Calculations on the (010) surface of Sc3Ni7B2 (Cmmm) (no spin) with r2SCAN meta-GGA yield a surface energy σ of 1.85 J m⁻².

With r2SCAN meta-GGA, we obtain for TlIr8W (Cmmm) a formation energy of -0.05 eV per atom.

With r2SCAN meta-GGA, we obtain for a neutral N vacancy in YbMg2N2 (P-3m1) (N-rich) a formation energy of 4.29 eV.

Calculations on Ga9Sb7Se9 (P3) with the study of doping limits (r2SCAN+rVV10, against HSE06's band edges) yield a p-type dopability limit above the valence band edge of -0.94 eV.

Calculations on fcc cobalt(211) surface with r2SCAN meta-GGA yield an electron work function of 4.61 eV. Experimentally, Co (fcc, Fm-3m) has a work function of 5 eV.

With r2SCAN meta-GGA, we obtain for NiY2 (P3m1) a G of 15 GPa and a Young's modulus of 40 GPa.

With r2SCAN meta-GGA, we obtain for Pd4LaB(013) surface (Pnma) an electron work function of 3.89 eV.

Calculations on rock-salt TiN (Fm-3m) with r2SCAN meta-GGA yield a formation energy of -1.94 eV per atom. When it is measured, the formation enthalpy is -336.6 kJ/mol (face-centred cubic, 298 K).

With r2SCAN meta-GGA, we obtain for Ti4GeN2(130) surface (Cmcm) a surface energy σ of 1.57 J m⁻².

Calculations on Ti2SrO5 (Pbam) with r2SCAN meta-GGA yield a G of 70.9 GPa and a Young's modulus of 183 GPa.

With r2SCAN meta-GGA, we obtain for the (10-17) surface of BiIn(BO3)2 (R-3) a surface energy σ of 0.70 J m⁻².

Calculations on Hf2CsTe4 (P2/m) with r2SCAN+rVV10 yield a G of 16 GPa and a Young's modulus of 39 GPa.

Calculations on a dilute Cu solute in Co4Fe5Si (R-3m) with r2SCAN meta-GGA yield an enthalpy of dissolution per Cu atom of 0.53 eV, a Cu solution enthalpy at saturation of 0.53 eV, a ΔV_rel(Cu) of 1.6 Å3 and a heat of solution at saturation minus that from the element of 0.00 eV.

With r2SCAN+rVV10, we obtain for Bi2RaTe4 (R-3m) a total magnetic moment per atom of 0.00 μB per atom.

Calculations on SnAlCuGeN4 (I-4) with r2SCAN meta-GGA yield a crystallographic density Dx of 5.91 g cm⁻³ and a cohesive energy of 4.56 eV per atom.

With r2SCAN meta-GGA, we obtain for W17Ta5GeSb (P4mm) a formation energy of 0.05 eV per atom.

Calculations on PdHf8C4Br8 (P3m1) with DFT (PBEsol) yield a total magnetic moment per atom of 0.00 μB per atom.

With r2SCAN meta-GGA, we obtain for Ac3SiS2(001) surface (Pmma) a surface energy σ of 0.55 J m⁻².

Calculations on Pt2Sc4Th2SrBaGe2N2 (Pmma) with r2SCAN meta-GGA yield a bulk modulus B of 58 GPa.

With r2SCAN meta-GGA, we obtain for Si9O2N6 (P21) a total magnetic moment per atom of 0.00 μB per atom.

With r2SCAN meta-GGA, we obtain for V2GeAs3 (Cm) a maximum local magnetic moment of 0.80 Bohr magnetons, a spontaneous magnetization of 0.00 T, a magnitude of the spin polarization at the Fermi level of 0.00 % and an energy change from FM to the most stable non-FM ordering of -8 meV per magnetic atom.

With r2SCAN meta-GGA, we obtain for Fe2Mn3Si3(0001) surface (P63/mcm) (slab: large) an energy of hydrogen adsorption with the regularized-restored SCAN (r²SCAN) functional of -0.75 eV.

Calculations on strontium scandate (Cmcm) with r2SCAN+U, scaled to measurement yield a photoluminescence (PL) emission energy of divalent manganese from r2SCAN with a Hubbard U correction of 1.66 eV.

With DFT-LDA, we obtain for NbRuSi2 (Pnma) a computed E_gap of 0.00 eV.